Simulation summary

| compound | space group | case | functional | mean outward shift of the defect site's first shell of neighbours [Å] | largest shift of a host atom [Å] |
|---|---|---|---|---|---|
| trigonal GaAl₂N₃ | P3m1 | neutral vacancy on the Al sublattice (site 4 of 4), 48-atom host supercell | PBEsol | 0.214 | 0.249 |
| monoclinic B₁₂P₆As₃BiSb₂ | Pm | neutral vacancy on the B sublattice (site 4 of 9), 24-atom host supercell | r²SCAN | -0.011 | 0.376 |
| rhombohedral BST50 | R3m | neutral vacancy on the O sublattice (5-fold site), 30-atom host supercell | PBEsol | 0.182 | 0.250 |
| monoclinic ordered Ge₁.₅Si₁.₅N₄ | Cc | neutral vacancy on the Si sublattice (site 1 of 3), 28-atom host supercell | PBE | 0.156 | 0.344 |
| SnGe3SSe3 | Pm | neutral S-on-Ge antisite (site 2 of 3), 32-atom cell | rVV10 | 0.074 | 0.381 |
| tetragonal silicon dioxide | I4₁/amd | neutral vacancy on the O sublattice, 30-atom host supercell | PBEsol | -0.059 | 0.093 |
| cubic calcium disilicide | P4₃32 | neutral vacancy on the Si sublattice, 24-atom host supercell | PBE | -0.207 | 0.364 |
| monoclinic ordered Cd₀.₈Zn₀.₂Te | Cm | neutral vacancy on the Te sublattice (site 1 of 5), 30-atom host supercell | r²SCAN | -0.416 | 0.835 |
| tetragonal Li₄RhH₄ | I4/m | neutral vacancy on the Rh sublattice, 36-atom host supercell | PBEsol | 0.407 | 0.410 |
| trigonal CdMg₃S₃Te | P3m1 | neutral vacancy on the S sublattice (next to 3 Cd and 1 Mg), 32-atom host supercell | r²SCAN | -0.117 | 0.859 |
| trigonal ordered CdS₀.₅Se₀.₅ | P3m1 | neutral antisite S on the Se sublattice, 36-atom host supercell | PBEsol | -0.086 | 0.102 |
| trigonal Hf₃SnSe₈ | P3̄m1 | neutral vacancy on the Se sublattice (next to 3 Hf), 36-atom host supercell | PBE+D3(BJ) | 0.391 | 0.393 |